Calculated properties

the CH3C(O)CHC(CH2)O* → CH3CCHC(CH2)O* + O* step on a θ-CuAl2(101) slab with mixed Al/Cu termination was studied in optB88-vdW//rev-vdW-DF2 (remark: not checked against measurements), where its ΔE_rxn (species adsorbed separately) equals -1.05 eV.

Within DFT-LDA, AlS/PtS2 bilayer with AlS in the GaSe structure on top, antiparallel, AbC AccA stacking (bottom-up stacking notation, uppercase anions, strained into a commensurate 1×1 cell) (remark: not checked against measurements) is found to have a calculated electronic band gap of 1.46 eV.

An O atom (bonded to 1 In, 1 Ga and 1 Zn; 3.87 Å from the defect) at interstitial H (charge +1; as a hydroxyl; nearest metals Zn at 2.5 Å, In at 2.5 Å, Ga at 2.7 Å, In at 2.7 Å and In at 2.9 Å) in amorphous 2:1:1 indium-gallium-zinc oxide was studied in HSE06 on r2SCAN geometries (remark: such values missed their lab check; a learned potential made the glass; includes a lasting rearrangement of the glass), where its oxygen-17 quadrupolar coupling C_Q equals 4.69 MHz.

Within r²SCAN, Y substituting for Hf next to Al substituting for Hf in ordered Hf0.5Zr0.5O2 (#7) (polar orthorhombic phase, Hf and Zr in alternate (001) planes, charge -2, atom: Al with 6 O at 1.90 to 2.05 Å, part of the defect) is found to have a net Bader charge on Al in the ground state of 2.52 e.

Within RPBE on r2SCAN geometries, Os substituting for Pt in PtAl2 (#225) (remark: not checked against measurements) is found to have an Os impurity formation energy, referenced to bulk Os and bulk Pt of 2.08 eV.

Within r2SCAN+rVV10, a surface N atom (bonded to H and Si, and to Si of the adsorbate; donating an H bond to N; level with the adsorbate-free surface's top heavy atom) beside the adsorbed product of the step N-SiH(NMe2)2* + N2H4 → N-SiH(NMe2)(NHNH2)* + HNMe2 (earlier: SiH(NMe2)3 binds at N-H and loses NMe2 as HNMe2) on β-Si3N4(0001) with 6.0 NH2 and 6.0 NH per nm² (coverage 0.67 per nm²) (remark: the product may have lower forms) is found to have a nitrogen–hydrogen bond length of 1.02 angstrom, a nitrogen–silicon bond length of 1.72 angstrom, an interatomic distance of the N-Si bond (substrate to adsorbate) of 1.70 angstrom and a d(H···N) of the donated H-bond of 2.00 angstrom.

Within r2SCAN with semicore states, an O atom (bonded to 1 In and 2 Ga at 1.83 to 2.10 Å) in amorphous 3:2:1 indium-gallium-zinc oxide (undefected host, quenched structure no. 4) (remark: such values missed their lab check; a learned potential made the glass) is found to have an oxygen-17 quadrupolar coupling C_Q of 4.81 MHz.

an unsupported (211) nanosheet comprising 5 cationic layers of antipolar Pbca-ZrO2 (4 O removed from each face of the 91 Å² slab cell with 2 F added for each one, indexed using cell edges of 10.1, 5.3 and 5.1 Å) was studied in one-shot HSE06 on r2SCAN+rVV10 orbitals and geometries (remark: not checked against measurements; the k-mesh can miss a band edge), where its bulk-referenced electron affinity (average of the two surfaces) equals 3.48 eV.